Formula & Symmetry & Theory & Remark & Result \\
\hline
Co$_3$NiFe$_4$ & Im-3m, #229 & MACE-MPA-0 (machine-learned potential) & - & bulk modulus K 199 GPa \\
WPtAg & P4/nmm, #129 & r2SCAN+D3(BJ)-ATM+SOC & - & density of electronic states g(E) within roughly 0.2 eV on either side of the Fermi level 0.409 states/eV per atom \\
Ba$_2$Pb$_2$As$_2$O & I4/mmm, #139 & SOGGA & without LO-TO splitting & top zone-centre optical mode 213 1/cm \\
Li$_2$BeSi & F-43m, #216 & DFT-PBEsol & - & effective mass of electrons 0.43 m_e \\